With PBEsol ΔSCF on HSE06 geometries, we obtain for an added O atom (bonded to 1 C at 1.43 Å and 1 Si at 1.73 Å with an angle of 123°; 0.6 Å into the amorphous SiO2 from the interface at the C face (000-1) of 4H-SiC) at interstitial O (charge -2; 0.6 Å into the amorphous SiO2 from the interface at the C face (000-1) of 4H-SiC) in a stack of N-incorporated SiO2 on the polar surfaces of 4H-SiC (remark: atoms' shifts narrowly missed their lab check; one small model of the interface; a lower structure may be missing) a ΔEB(O 1s) referenced to the average line position inside the a-SiO2 layer without the defect of -2.35 eV, a ΔE_init(O 1s) relative to the mean binding energy inside defect-free a-SiO2 of -1.22 eV and a core-hole screening part of the oxygen 1s XPS peak shift from the mean position inside the defect-free amorphous SiO2 layer of -1.13 eV.